Calculated properties

Calculations on BaInPt4 (F-43m) with r2SCAN meta-GGA yield a lattice constant a of 7.797 Å.